Computed values

- CaLaIr3Rh in R-3m, on the lattice of SrCaIr3Rh: BLYP mean density of states in a window of roughly ±0.4 eV centred on EF 0.788 states/eV per atom
- Ga3Al2N2As3 in #8: r²SCAN volume 17 A^3/atom
- WIn8 in I4/mmm: SG4 volume 23 A^3/atom
- MgY2SiN4 in I-42m: r²SCAN calculated density 4.146 g/cm³, average nearest-neighbour interatomic distance 1.954 Å, unit-cell edge length a 4.996 Å, lattice constant c 9.184 Å, ⟨d⟩ from the Y site to its 4 NNs 2.233 Å
- ilmenite CdSnO3, uniaxial [1-100] strain of +2.4%, laterally clamped: evGW@r2SCAN calculated bandgap energy 2.8 eV; vs experimental value: unstrained CdSnO3 (ilmenite, R-3): band gap 3.07 eV
- C24H15F6O8SbS8 in #2: r2SCAN+D3(BJ) volume 12 A^3/atom
- PtAu4Cu3 in Pmmm: rVV10 mean density of states in a window of roughly ±0.2 eV centred on EF 0.326 states/eV per atom
- RbKP6 in #124: LDA (remark: doubtful: it includes the strain energy of another functional's geometry) ΔHf 0.2 eV/atom
- Mo3Mg in #223, in the Mo3Zn lattice: HISS mean density of states in a window of roughly ±0.2 eV centred on EF 0.623 states/eV per atom, C11 482.4 GPa, C12 156.6 GPa, Hill-averaged Poisson ratio 0.370, longitudinal wave velocity of the polycrystalline aggregate 6.438 km s⁻¹, shear sound speed (polycrystalline) 2.922 km s⁻¹
- Ni2CuSn in #59: HSEsol calculated bandgap energy 0.0 eV
- scheelite SrWO4 in I41/a, -1.2% biaxial strain in the (110) plane: r²SCAN strain energy Es 2.191 meV atom⁻¹, mean in-plane stress σ∥ (positive = tensile) -1.612 GPa
- AgAlS2 in #160: LDA median optical transition energy 5.345 eV
- Mg3Y3PtCu2 in P-62m, at 4 GPa: OFR2 mean density of states in a window of roughly ±0.2 eV centred on EF 0.970 states/eV per atom
- Mn3Co2Pt3Ni4 in P2/m, +3.38% shear strain between [100] and [010]: r²SCAN mean density of states in a window of roughly ±0.4 eV centred on EF 0.772 states/eV per atom, degree of spin polarisation around EF -43.07 %, largest on-site spin moment 3.725 μ_B
- CrSiO3 in #51, in the ZnSiO3 lattice: vdW-DF-C09 largest on-site spin moment 3.638 μ_B
- TiCoSi in #189, (10-10) biaxial strain, ε∥ = -4.5%, ε⊥ = 0: MACE-MPA-0 (machine-learned potential) strain energy Es 83.49 meV atom⁻¹, mean in-plane stress σ∥ (positive = tensile) -26.10 GPa